PET-OMAD-S (machine-learned potential) gives Cd<sub>Al</sub> (next to 12 Al) in CuAl<sub>3</sub> (space group P4/mmm) (1 in 24) a substitution energy E<sub>sub</sub> of 0.54 eV. PBEsol predicts that the (110) surface of PdNi3 (space group Pmmm) (6.2 Å film) has an average nearest-neighbor distance of 2.440 angstrom, a slab thickness between the outermost nuclei of 4.324 angstrom and a shortest interatomic contact of 2.392 angstrom. r²SCAN gives orthorhombic BaGeO<sub>3</sub> (001) (19.3 Å film) a surface energy γ of 0.42 J m⁻². HSEsol predicts that SrPbRu<sub>2</sub>O<sub>6</sub> (space group I-42m) has a theoretical band-gap energy of 0.00 eV.